Calculations on neutral Zn on the Mg site (Zn_Mg) (site 1 of 2) in Mg2Zn3S5 in Cm (30-atom supercell, referenced to the pure elements) with TPSS (remark: doubtful: it includes the strain energy of another functional's geometry) yield a formation energy of 1.4 eV.